[LAK on r2SCAN geometries] a-In–Ga–Zn–O with cation ratio In:Ga:Zn = 1:3:2, Ga atom (bonded to 4 O; 3.89 Å from the defect) at an O vacancy (charge 0; the missing O was bonded to 3 Ga; nearest metals Ga at 1.6 Å, Ga at 2.5 Å, Zn at 2.6 Å, Ga at 2.6 Å and Ga at 3.3 Å) (remark: such values missed their lab check; a learned potential made the glass): quadrupole coupling C_Q of ⁷¹Ga = 17.1 MHz
[HSE06 on r2SCAN geometries] amorphous Ga-Zn-O with Ga:Zn = 2:1, Ga atom (bonded to 4 O at 1.84 to 1.87 Å), pristine, quenched model 5 (remark: such values missed their lab check; a learned potential made the glass): quadrupole coupling C_Q of ⁷¹Ga = 11.1 MHz
[r²SCAN] amorphous Ga-Zn oxide (Ga:Zn = 5:1), Ga atom (bonded to 4 O at 1.79 to 1.95 Å), defect-free, quenched sample 3 (remark: such values missed their lab check; a learned potential made the glass): quadrupole coupling C_Q of ⁷¹Ga = 23.2 MHz, field-gradient asymmetry η = 0.31
[r²SCAN] amorphous In-Ga-Zn oxide (In:Ga:Zn = 3:2:1), Ga atom (bonded to 4 O at 1.84 to 1.87 Å), defect-free, quenched sample 8 (remark: such values missed their lab check; a learned potential made the glass): quadrupole coupling C_Q of ⁷¹Ga = 8.9 MHz, field-gradient asymmetry η = 0.59
[r²SCAN] a-In–Ga–Zn–O with cation ratio In:Ga:Zn = 2:1:2, Ga atom (bonded to 4 O at 1.84 to 1.90 Å), pristine, quenched model 5 (remark: such values missed their lab check; a learned potential made the glass): quadrupole coupling C_Q of ⁷¹Ga = 23.3 MHz, field-gradient asymmetry η = 0.40
[r²SCAN] a-In–Ga–Zn–O with cation ratio In:Ga:Zn = 2:3:1, Ga atom (bonded to 5 O at 1.89 to 2.04 Å), pristine, quenched model 8 (remark: such values missed their lab check; a learned potential made the glass; the sign means little, as η is near 1): quadrupole coupling C_Q of ⁷¹Ga = -16.5 MHz, field-gradient asymmetry η = 0.98
[LAK on r2SCAN geometries] amorphous Ga-Zn oxide (Ga:Zn = 1:2), Ga atom (bonded to 4 O; 3.46 Å from the defect) at interstitial H (charge -1; as H on metal; nearest metals Zn at 1.6 Å, Zn at 1.7 Å, Ga at 2.7 Å, Zn at 3.0 Å and Ga at 3.5 Å) (remark: such values missed their lab check; a learned potential made the glass; usually not the lowest form at this charge; includes a lasting rearrangement of the glass; the sign means little, as η is near 1): quadrupole coupling C_Q of ⁷¹Ga = -16.4 MHz
[HSE06 on r2SCAN geometries] a-In–Ga–Zn–O with cation ratio In:Ga:Zn = 1:4:1, Ga atom (bonded to 4 O; 3.47 Å from the defect) at an O vacancy (charge +2; the missing O was bonded to 3 Ga; nearest metals Ga at 2.4 Å, Ga at 2.7 Å, Ga at 2.9 Å, Ga at 3.3 Å and Ga at 3.5 Å) (remark: such values missed their lab check; a learned potential made the glass): quadrupole coupling C_Q of ⁷¹Ga = 13.6 MHz
[LAK on r2SCAN geometries] amorphous In-Ga-O with In:Ga = 1:5, Ga atom (bonded to 4 O; 2.69 Å from the defect) at interstitial H (charge -1; as H on metal; nearest metals In at 1.8 Å, Ga at 2.5 Å, Ga at 2.7 Å, Ga at 2.9 Å and Ga at 3.0 Å) (remark: such values missed their lab check; a learned potential made the glass; usually not the lowest form at this charge): quadrupole coupling C_Q of ⁷¹Ga = -10.1 MHz
[r²SCAN] a-In–Ga–Zn–O with cation ratio In:Ga:Zn = 3:1:1, Ga atom (bonded to 4 O; 3.31 Å from the defect) at an O vacancy holding one H (charge -1; as H on metal; the missing O was bonded to 2 In and 2 Zn; nearest metals Zn at 1.7 Å, Zn at 1.9 Å, In at 2.4 Å, Zn at 2.5 Å and Ga at 3.2 Å) (remark: such values missed their lab check; a learned potential made the glass; it may ionize in a larger cell; metals trap two of the electrons, and in HSE06 such forms are almost never as stable as charge +1; includes a lasting rearrangement of the glass): quadrupole coupling C_Q of ⁷¹Ga = 16.4 MHz, field-gradient asymmetry η = 0.68
[LAK on r2SCAN geometries] a-In–Ga–Zn–O with cation ratio In:Ga:Zn = 1:1:4, Ga atom (bonded to 4 O; 3.84 Å from the defect) at an O vacancy with one H 3.6 Å away (charge -1; as H on metal; the missing O was bonded to 2 In and 2 Zn; the metals nearest to the vacant site are In at 1.8 Å, In at 2.1 Å, Zn at 2.3 Å, Zn at 2.4 Å and In at 3.5 Å) (remark: such values missed their lab check; a learned potential made the glass; it may ionize in a larger cell; metals trap two of the electrons, and in HSE06 such forms are almost never as stable as charge +1): quadrupole coupling C_Q of ⁷¹Ga = 18.1 MHz
[LAK on r2SCAN geometries] a-In–Ga–Zn–O with cation ratio In:Ga:Zn = 3:1:2, Ga atom (bonded to 5 O; to 4 O without the defect; 2.29 Å from the defect) at interstitial H (charge +1; as a hydroxyl; nearest metals Ga at 2.3 Å, In at 2.7 Å, In at 2.7 Å, In at 2.9 Å and In at 2.9 Å) (remark: such values missed their lab check; a learned potential made the glass; includes a lasting rearrangement of the glass): quadrupole coupling C_Q of ⁷¹Ga = -8.8 MHz
[HSE06 on r2SCAN geometries] amorphous In-Ga oxide (In:Ga = 1:1), Ga atom (bonded to 4 O; 3.61 Å from the defect) at an O vacancy (charge 0; the missing O was bonded to 3 In and 1 Ga; nearest metals Ga at 1.6 Å, In at 2.1 Å, In at 2.6 Å, In at 2.6 Å and Ga at 3.6 Å) (remark: such values missed their lab check; a learned potential made the glass): quadrupole coupling C_Q of ⁷¹Ga = 15.9 MHz
[HSE06 on r2SCAN geometries] amorphous In-Ga-O with In:Ga = 1:2, Ga atom (bonded to 5 O; 2.70 Å from the defect) at interstitial H (charge +1; as a hydroxyl; nearest metals Ga at 2.2 Å, Ga at 2.4 Å, Ga at 2.7 Å, Ga at 2.7 Å and Ga at 2.8 Å) (remark: such values missed their lab check; a learned potential made the glass; includes a lasting rearrangement of the glass): quadrupole coupling C_Q of ⁷¹Ga = 29.4 MHz
[LAK on r2SCAN geometries] amorphous Ga-Zn oxide (Ga:Zn = 1:1), Ga atom (bonded to 4 O; 3.52 Å from the defect) at an O vacancy with one H 2.5 Å away (charge -1; as H on metal; the missing O was bonded to 1 Ga and 2 Zn; the metals nearest to the vacant site are Ga at 1.6 Å, Zn at 1.7 Å, Zn at 2.2 Å, Ga at 2.9 Å and Ga at 3.3 Å) (remark: such values missed their lab check; a learned potential made the glass; metals trap two of the electrons): quadrupole coupling C_Q of ⁷¹Ga = 13.8 MHz
[HSE06 on r2SCAN geometries] amorphous Ga2O3, Ga atom (bonded to 6 O at 1.91 to 2.10 Å), defect-free, quenched sample 5 (remark: such values missed their lab check; a learned potential made the glass): quadrupole coupling C_Q of ⁷¹Ga = 8.9 MHz